crystal & symmetry & system & functional & remark & γ$_{surf}$ [J/m²] \\
\hline
(20$\bar{1}$)-oriented triclinic Ga$_3$W(NO$_2$)$_4$(NO$_3$)$_{16}$ surface & P1, triclinic & - & r2SCAN+rVV10 & perhaps lowered by a distortion & 0.21 \\
Zr3ZnGa3 & C2/m & (001) surface & r2SCAN & - & 1.67 \\
(021)-oriented orthorhombic BaIn$_2$Te$_4$ surface & Cccm, orthorhombic & - & r2SCAN+rVV10 & may be polar & 0.46 \\
(110)-oriented orthorhombic ZrTa$_2$B$_4$ surface & Immm, orthorhombic & - & r2SCAN & - & 3.17 \\
(001)-oriented orthorhombic LaTa$_3$O$_9$ surface & Pnma, orthorhombic & - & r2SCAN & - & 1.02 \\
(105)-oriented tetragonal CuCdAlTe$_3$ surface & I$\bar{4}$2d, tetragonal & - & r2SCAN & - & 0.38 \\
TlMg16Ga7P8N32 & Cm & (010) surface & r2SCAN & - & 1.93 \\
(210)-oriented orthorhombic magnesium silicon nitride surface & Pna2$_1$, orthorhombic & - & r2SCAN & may be polar & 2.33 \\
(10$\bar{1}$)-oriented triclinic TiSn$_{15}$H$_{64}$ surface & P1, triclinic & - & r2SCAN+rVV10 & - & 0.08 \\
(103)-oriented tetragonal tungsten disilicide surface & I4/mmm, tetragonal & - & r2SCAN & - & 2.57 \\
Hf5ZrN3 & C2/m & (40-1) surface & r2SCAN & - & 2.18 \\
(013)-oriented orthorhombic TaFeAs surface & Pnma, orthorhombic & - & r2SCAN & - & 1.48 \\